At the r2SCAN+U level, HgMn₁₅O₄F₂₄ (space group Cm) shows a magnetic moment of 0.00 Bohr magnetons per atom.
At the GW (G0W0 from r2SCAN) level, Sc₂O₂S (space group P6₃/mmc) shows a calculated electronic band gap of 3.88 eV.
According to r2SCAN, HfB₁₂ (space group Fm3̄m) has a ΔHf of -0.20 eV/atom.
At the r2SCAN+rVV10 level, Ag₃Au₄ (space group Immm) shows an elongation of the crystal's equilibrium form of 1, a flatness of the equilibrium crystal shape of 1.01, a Wulff-shape surface energy Σγ_hkl A_hkl/ΣA_hkl of 1.282 J m-2, a formation energy at a particle size of 5 nm of 0.104 eV/atom and a Wulff shape sphericity Ψ of 0.94.
According to r2SCAN, MgIrSn (space group F4̄3m) has a rigidity modulus of 38 GPa and a Young's modulus of 102 GPa.
At the r2SCAN level, the (261̄) face of Zr₂Ni₇ (space group C2/m) (no spin) shows a surface energy γ of 2.42 J m-2.
According to r2SCAN, ordered Sc₀.₅In₀.₅N (space group Pna2₁) has a ΔHf of -0.99 eV/atom.
At the HSE06 level, NaInTe₂ (space group I4/mcm) shows a calculated minimum direct band gap of 1.55 eV and a calculated band-gap energy (incl. SOC) of 1.27 eV.
At the PBEsol level, CrB-type ZrSi shows a rigidity modulus of 99 GPa and a Young's modulus of 245 GPa.
At the HSE06 level, Gd₄C₂I₅ (space group Immm) shows a calculated electronic band gap of 0.00 eV.
According to HSE06, K₆OTe₂ (space group Fm3̄m) has a calculated minimum direct band gap of 2.21 eV.
According to r2SCAN, Ba(SCN)Cl (space group P2₁/m) has a ΔHf of -1.31 eV/atom.